Task: estimate the HSE06 on r2SCAN geometries result for an O atom (of a hydroxyl; neighbours Ga at 2.01 Å (which has 5 O), Zn at 2.01 Å (4 O), Zn at 2.10 Å (5 O); H at 0.971 Å; 0.97 Å from the defect) at interstitial H (charge +1; as a hydroxyl; nearest metals Ga at 2.4 Å, Zn at 2.4 Å, Zn at 2.5 Å, Zn at 2.8 Å and Ga at 2.9 Å) in amorphous InGaZnO4 (remark: such values missed their lab check; a learned potential made the glass).
Answer: C_Q(¹⁷O) -6.17 MHz and quadrupole asymmetry parameter η 0.63

Task: estimate the DFT (r2SCAN) result for an O atom (of a hydroxyl; neighbours Ga at 1.87 Å (which has 4 O), Zn at 1.93 Å (4 O); H at 1.012 Å; 1.01 Å from the defect) at interstitial H (charge +1; as a hydroxyl; nearest metals Zn at 2.3 Å, Ga at 2.4 Å, Ga at 2.7 Å, Zn at 2.9 Å and Zn at 3.1 Å) in amorphous oxide with a metal composition of In:Ga:Zn = 1:1:2 (remark: such values missed their lab check; a learned potential made the glass; includes a lasting rearrangement of the glass; the sign means little, as η is near 1).
Answer: C_Q(¹⁷O) 4.79 MHz and quadrupole asymmetry parameter η 0.81

Q: What does r2SCAN with semicore states give for an O atom (bonded to 4 Zn at 1.97 to 2.09 Å) in amorphous ternary oxide containing indium and zinc in a mole ratio of 1 to 3 (defect-free quenched configuration #4) (remark: such values missed their lab check; a learned potential made the glass)?
A: The C_Q(¹⁷O) is -2.17 MHz.

Task: estimate the DFT (r2SCAN) result for an O atom (bonded to 3 In and 1 Zn; 3.15 Å from the defect) at interstitial H (charge -1; as H on metal; nearest metals In at 1.8 Å, In at 2.0 Å, Ga at 2.1 Å, In at 2.6 Å and In at 3.5 Å) in amorphous oxide with a metal composition of In:Ga:Zn = 4:2:3 (remark: such values missed their lab check; a learned potential made the glass; usually not the lowest form at this charge).
Answer: C_Q(¹⁷O) 2.21 MHz and quadrupole asymmetry parameter η 0.89

Q: What does HSE06 on r2SCAN geometries give for an O atom (bonded to 2 In and 2 Zn; 2.83 Å from the defect) at interstitial H (charge +1; as a hydroxyl; nearest metals Zn at 2.5 Å, Zn at 2.6 Å, In at 2.6 Å, In at 2.6 Å and Zn at 2.8 Å) in amorphous ternary oxide containing indium and zinc in a mole ratio of 1 to 2 (remark: such values missed their lab check; a learned potential made the glass)?
A: The C_Q(¹⁷O) is 1.72 MHz.

Task: estimate the DFT (r2SCAN) result for an O atom (bonded to 1 In and 3 Zn at 1.99 to 2.15 Å) in amorphous oxide with a metal composition of In:Ga:Zn = 1:1:4 (defect-free quenched configuration #1) (remark: such values missed their lab check; a learned potential made the glass; the sign means little, as η is near 1).
Answer: C_Q(¹⁷O) -1.81 MHz and quadrupole asymmetry parameter η 0.96

Q: What does HSE06 on r2SCAN geometries give for an O atom (bonded to 3 Ga at 1.85 to 1.92 Å) (the higher in coupling of 2 such) in amorphous Ga2O3 (defect-free quenched configuration #2) (remark: such values missed their lab check; a learned potential made the glass)?
A: The C_Q(¹⁷O) is 7.17 MHz.

Task: estimate the DFT (r2SCAN) result for an O atom (bonded to 2 In and 1 Ga; 3.28 Å from the defect) at interstitial H (charge -1; as H on metal; nearest metals Ga at 1.8 Å, In at 2.0 Å, In at 2.7 Å, In at 3.1 Å and In at 3.4 Å) in amorphous ternary oxide containing indium and gallium in a mole ratio of 1 to 1 (remark: such values missed their lab check; a learned potential made the glass; usually not the lowest form at this charge; includes a lasting rearrangement of the glass).
Answer: C_Q(¹⁷O) 5.75 MHz and quadrupole asymmetry parameter η 0.59

Q: What does DFT (r2SCAN) give for an O atom (bonded to 3 In; 3.06 Å from the defect) at an O vacancy (charge +2; the missing O was bonded to 4 In; nearest metals In at 2.0 Å, In at 2.2 Å, In at 2.3 Å, In at 3.0 Å and Ga at 3.2 Å) in amorphous ternary oxide containing indium and gallium in a mole ratio of 3 to 1 (remark: such values missed their lab check; a learned potential made the glass; the sign means little, as η is near 1)?
A: The C_Q(¹⁷O) is 4.14 MHz and the quadrupole asymmetry parameter η is 0.95.

Task: estimate the DFT (r2SCAN) result for an O atom (bonded to 1 In and 2 Ga; 3.25 Å from the defect) at an O vacancy (charge +2; the missing O was bonded to 1 In and 2 Ga; nearest metals Ga at 1.7 Å, Ga at 1.9 Å, In at 2.2 Å, In at 3.2 Å and Ga at 3.5 Å) in amorphous ternary oxide containing indium and gallium in a mole ratio of 1 to 2 (remark: such values missed their lab check; a learned potential made the glass).
Answer: C_Q(¹⁷O) 6.28 MHz and quadrupole asymmetry parameter η 0.14

Q: What does LAK on r2SCAN geometries give for an O atom (bonded to 3 In and 1 Ga; 3.36 Å from the defect) at interstitial H (charge +1; as a hydroxyl; nearest metals Zn at 2.4 Å, Zn at 2.4 Å, In at 2.5 Å, Zn at 2.8 Å and In at 2.9 Å) in amorphous oxide with a metal composition of In:Ga:Zn = 5:1:6 (remark: such values missed their lab check; a learned potential made the glass)?
A: The C_Q(¹⁷O) is 2.16 MHz.

Q: What does LAK on r2SCAN geometries give for an O atom (bonded to 2 In, 1 Ga and 1 Zn; 2.87 Å from the defect) at an O vacancy (charge +2; the missing O was bonded to 2 In and 2 Zn; nearest metals Zn at 1.9 Å, In at 2.2 Å, In at 2.3 Å, Zn at 2.5 Å and In at 3.6 Å) in amorphous oxide with a metal composition of In:Ga:Zn = 3:1:2 (remark: such values missed their lab check; a learned potential made the glass)?
A: The C_Q(¹⁷O) is -1.50 MHz.